Computed values

According to PBEsol, C at the asymmetric 35.4° grain boundary (1 -4 1)/(-11 -4 5) (Σ27) in fcc Cu (lowest arrangement found, 4.92 solute atoms per nm²) (remark: not checked against measurements; a lower structure may exist) has a segregation energy from its most stable site in bulk Cu (negative if bound) (mean per solute atom) of -1.22 eV. According to rev-vdW-DF2, solid Mo(C7H7O2)(allyl)(CO)2 (C7H7O2 has SMILES COC([O-])=C1C=CC=C1) (molecular crystal, space group C2/c, 4 formula units per primitive cell) has a density of 1.780 g/cm³ and a lattice constant along the unique axis of 12.106 Å. According to ωB97M-V without VV10//ωB97X-D3(BJ), gaseous CuCp(py) (name: (cyclopentadienyl)(pyridine)copper) has a dipole moment of 7.56 D. According to PBE0-D3(BJ)/SMD//B3LYP-D4, the aqueous cleavage of the In-O bond of InF2(H2O)-OIn(OH)2(H2O) (a cluster model of In2O3) by acid hydrolysis with H3O⁺ (3 further explicit waters, etchant at 1 mol/L, hydrolysis) (remark: this method missed its lab check; includes the metal's uptake of water; the metal may hold too few waters; forms with a further bridge, which can be much lower, were left out) has a Gibbs energy of the reactant complex relative to the separated reactants (25 °C) of -77.1 kJ/mol, a Gibbs energy of the transition state relative to the separated reactants (In-O breaks, 25 °C) of -33.7 kJ/mol and a Gibbs energy of the product complex relative to the separated reactants (25 °C) of -46.2 kJ/mol.